DFT-LDA gives Be2Ge2Pb [P4/nmm, no. 129] (+1.5% uniaxial strain along [100]) an E_strained − E_unstrained of 1.136 meV atom⁻¹ and a uniaxial tensile stress (negative in compression) of 1.105 GPa. DFT (r2SCAN) predicts that Mo2ReS8Ti [P3m1, no. 156] (+3% biaxial strain in the (0001) plane) has a theoretical band-gap energy of 0.0 eV.